DFT results

RPBE//rev-vdW-DF2 gives AlHBr2 adsorbed on the W(110) surface (remark: the same calculation in rev-vdW-DF2 missed its lab check; some starts fell apart, so it may be short-lived) an adsorption energy E_ads (negative = bound) of -2.03 eV and an E_form (ref. Al(s), HBr(g), H2(g)) of -3.65 eV. rev-vdW-DF2//r2SCAN+rVV10 gives W(NtBu)2(NMe2)2 adsorbed on a free monolayer of h-BN (adsorbed without dissociation, 0.74/nm²) (remark: not checked against measurements) an adsorption energy (negative if bound) of -0.74 eV. RPBE-D3//r2SCAN+rVV10 gives tBuOH adsorbed on bare Ge(100), with buckled dimers (p(2×2)) (adsorbed without dissociation, 0.78/nm²) (remark: the same calculation in r2SCAN+rVV10 missed its lab check) an adsorption energy (negative if bound) of -0.61 eV. rev-vdW-DF2//r2SCAN+rVV10 gives BuNH2 adsorbed on β-Si3N4(0001) with 6.0 F and 6.0 NH per nm² (coverage 0.67 per nm², intact) (remark: not checked against measurements) an adsorption energy (negative if bound) of -0.55 eV. rev-vdW-DF2//r2SCAN+rVV10 gives OH/AlN(0001) with NH2 and NH3 on the top-layer Al atoms in a 3:1 ratio (adsorbed without dissociation, 1.00/nm²) (remark: not checked against measurements; the slab has an unscreened polarization field) an adsorption energy (negative if bound) of -0.97 eV. ωB97M-V//r2SCAN+rVV10 predicts that tBuCOOH adsorbed on hydroxylated monoclinic ZrO2(-111), with 4.5 bridging OH per nm² (adsorbed without dissociation, 0.75/nm²) (remark: not checked against measurements; at best metastable, as a reacted form is lower in r2SCAN+rVV10) has an adsorption energy (negative if bound) of -1.51 eV. optB88-vdW//rev-vdW-DF2 gives SiClI3 adspecies on the Si termination of TaSi2(10-12) (remark: the same calculation in rev-vdW-DF2 missed its lab check) an adsorption energy E_ads (negative = bound) of -0.79 eV and a formation energy ΔE_f with respect to gaseous HCl, SiH4, HI and H2 of -3.62 eV. rev-vdW-DF2//r2SCAN+rVV10 predicts that SiH4 adsorbed at the bare (110) facet of GaSb (adsorbed without dissociation, 0.63/nm²) (remark: the same calculation in r2SCAN+rVV10 missed its lab check) has an adsorption energy (negative if bound) of -0.27 eV. RPBE//rev-vdW-DF2 predicts that HCHO on the Ni/Si-terminated NiSi(010) surface (b < a < c setting) (remark: the same calculation in rev-vdW-DF2 missed its lab check) has an adsorption energy E_ads (negative = bound) of -1.70 eV and an energy of formation from CH4(g), H2O(g) and H2(g) of 0.67 eV. ωB97M-V//r2SCAN+rVV10 gives AlHMe2 adsorbed on hydroxylated monoclinic HfO2(-111), with 2.3 terminal OH and 2.3 bridging OH per nm² (coverage 0.76 per nm², intact) (remark: not checked against measurements; counts from the monomer, though the vapour can be largely dimers; a bond of the surface opens) an adsorption energy (negative if bound) of -2.71 eV. rev-vdW-DF2 predicts that Al(CH3CH(CH2)CH3)2Br on Al/Sc-terminated Al3Sc(111) (remark: this method missed its lab check) has an adsorption energy E_ads (negative = bound) of -1.94 eV and an E_f (vs. Al(s), HBr(g), CH4(g), H2(g)) of 2.06 eV. r2SCAN+rVV10 predicts that ZnMe2 adsorbed on Si(100)-(2×1), with one OH and one H on each dimer, and every OH on the same side of the row (adsorbed without dissociation, 0.85/nm²) (remark: not checked against measurements) has an adsorption energy (negative if bound) of -0.56 eV. r2SCAN+rVV10 gives SiH3Cl adsorbed on the clean Cu(111) surface (adsorbed without dissociation, 1.14/nm²) (remark: this method missed its lab check; at best metastable, as a reacted form is lower in r2SCAN+rVV10) an adsorption energy (negative if bound) of -0.73 eV. rev-vdW-DF2//r2SCAN+rVV10 gives Ti(OiPr)4 adsorbed on amorphous Al2O3 with 7.2 OH per nm² (adsorbed without dissociation, 0.45/nm²) (remark: not checked against measurements; one small patch, and a learned potential made the glass; the surface is metastable, as it has a lower form; a bond of the surface opens) an adsorption energy (negative if bound) of -1.72 eV. RPBE//rev-vdW-DF2 gives AlCl2I on Al/Co-terminated CoAl(110) (remark: the same calculation in rev-vdW-DF2 missed its lab check; a pose with a barely broken bond is lower; some starts fell apart, so it may be short-lived) an adsorption energy E_ads (negative = bound) of -1.37 eV and an E_f (vs. Al(s), HCl(g), HI(g), H2(g)) of -4.18 eV. r2SCAN+rVV10 predicts that NH3 adsorbed at the bare (110) facet of RuAl (adsorbed without dissociation, 1.00/nm²) (remark: this method missed its lab check) has an adsorption energy (negative if bound) of -1.18 eV.